With revPBE+D3(BJ), we obtain for the (110) face of chalcopyrite MgSnAs₂ (film 6.5 angstroms in thickness) an E_vac − E_VBM of 5.0 eV.

Calculations on the (111) face of cubic Ag₂O (film 8.2 angstroms in thickness) with DFT (r2SCAN) yield an E_vac − E_VBM of 5.1 eV.

With DFT-PBE, we obtain for the (001) face of rock-salt CdS (film 10.8 angstroms in thickness) an E_vac − E_VBM of 5.1 eV. Experimentally, CdS (P63mc) has an ionisation energy of 7.21 eV.

With PBE+D3, we obtain for the (010) face of orthorhombic ordered Mg₀.₈Cd₀.₂O [Immm, orthorhombic] (film 6.6 angstroms in thickness) an E_vac − E_VBM of 4.9 eV.